1. CV2 in No. 164, +0.75% (0001) biaxial strain: MACE-MPA-0 (machine-learned potential) (remark: without LO-TO splitting) maximum zone-center phonon frequency (no LO-TO splitting) 551 cm-1
2. Ti4CN in No. 119, -1% (001) biaxial strain: GFN1-xTB (tight binding) cell volume per atom 12.4 Å^3/atom
3. La3Ge2N3O4 in Immm: PW91 computed direct band gap 0.725 eV
4. Se (selenium) in No. 152, +1% [0001] uniaxial strain: PBE+D3(BJ) lattice parameter along the a axis 4.042 Å, lattice constant c 5.182 Å, crystal density 5.365 g/cm^3, mean NN distance 2.446 Å, minimum first-shell distance around Se 2.446 Å, longest center-to-vertex distance in the Se coordination polyhedron 2.446 Å [measured: unstrained Se (grey, P3121): density 4810 kg/m³; unstrained Se (γ, hexagonal, P3121): a = 4.36 Å]